Simulation summary

[PBEsol] GeSc2SeTe3, sheet: mean distance to the nearest neighbour = 2.780 Å, height between the outermost atoms = 10.40 Å, lattice constant a = 3.939 Å, mean distance from the Sc site to its 6 nearest neighbours = 2.813 Å
[PBEsol] Ru2PtAgAl [I4mm], +4.5% uniaxial strain along [110], other dimensions held: mean distance to the nearest neighbour = 2.608 Å, shortest distance from Pt to its first shell of neighbours = 2.688 Å, longest distance from Pt to its first shell of neighbours = 2.928 Å
[PBEsol] ordered SnS0.25Se0.75 [Pmmm], on the lattice of Cd4SSe3: mean distance to the nearest neighbour = 2.766 Å, mean distance from the Sn site to its 6 nearest neighbours = 2.786 Å
[PBE] MnNiSb [I-4m2], on the lattice of AuMnSb: mean distance to the nearest neighbour = 2.787 Å, mean distance from the Ni site to its 8 nearest neighbours = 2.787 Å
[r2SCAN] GeZr3O8 [Pmmm], on the lattice of HfZr3O8: mean distance to the nearest neighbour = 2.159 Å, mean distance from the Ge site to its 8 nearest neighbours = 2.138 Å
[PBE] CaCd2Sb2 [P-3m1], on the lattice of CaMn2Sb2: mean distance to the nearest neighbour = 2.860 Å, mean distance from the Cd site to its 7 nearest neighbours = 2.977 Å
[PBE] ordered Ga0.5Al0.5 [R-3m], +1.5% shear strain between [1-100] and [0001]: mean distance to the nearest neighbour = 2.914 Å, shortest distance from Al to its first shell of neighbours = 2.914 Å, longest distance from Al to its first shell of neighbours = 2.950 Å
[PBE] AsFe6Sn [P-6m2], -3% biaxial strain in the (0001) plane, other dimensions held: mean distance to the nearest neighbour = 2.503 Å, shortest distance from Fe to its first shell of neighbours = 2.428 Å, longest distance from Fe to its first shell of neighbours = 2.758 Å